Computed values

Formula & Space group & Case & Theory & Result \\
\hline
C$_7$H$_7$KO$_6$S & No. 2 & (001) surface, terminated by 2 O, with K beneath, from the bulk band edges & HSE06 hybrid DFT & ionization energy 6.85 eV \\
Dy$_2$O$_3$ & No. 206 & substitutional Si on the O site (Si$_\text{O}$) & r²SCAN with HSE06 band edges & unpaired electrons (charge +4) 0.00; unpaired electrons (charge +3) 1; unpaired electrons (charge +2) 0.00; unpaired electrons (charge 0) 0.00; unpaired electrons (charge -2) 0.00 \\
BaNi$_3$V$_2$O$_8$(OH)$_2$ & No. 166 & (01$\bar{1}$5) surface, terminated by half a layer of Ni, with 2 O and OH beneath, from the bulk band edges & r²SCAN+U & ionization energy 5.92 eV \\
Sr$_2$CrN$_3$ & No. 2 & substitutional Si on the N site (Si$_\text{N}$), Wyckoff position 2i (0.31, 0.92, 0.49), at the chemical potential limit that most favours the defect & r²SCAN with HSE06 band edges & formation energy with Fermi level at valence band top (charge +1) 2.73 eV; formation energy with Fermi level at valence band top (charge 0) 3.31 eV; formation energy with Fermi level at valence band top (charge -1) 4.54 eV \\
Ba$_2$Si$_3$O$_8$ & No. 14 & (100) surface, O-terminated, with Ba beneath & r2SCAN meta-GGA & surface energy 0.79 J/m2 \\
HfO$_2$ & No. 14 & Zr interstitial migration, monoclinic, net charge +4 & r2SCAN meta-GGA & migration barrier (along [1 0 0]) 2.37 eV; upper bound on the migration barrier (within the (0 1 0) plane) 2.50 eV; upper bound on the migration barrier (in all three dimensions) 2.52 eV \\
LuSBr & No. 59 & - & r²SCAN+rVV10 & exfoliation energy 13.4 meV/Å²; exfoliation energy 46 meV/atom; layer ionisation energy 7.07 eV; layer electron affinity 3.75 eV; layer thickness between outermost nuclei 6.05 Å \\
Sr$_2$Sb & No. 139 & (103) surface, terminated by half a layer of Sr, with Sr and Sb beneath & r²SCAN+rVV10 & outer atoms move out from slab middle (Sr) 0.54 Å \\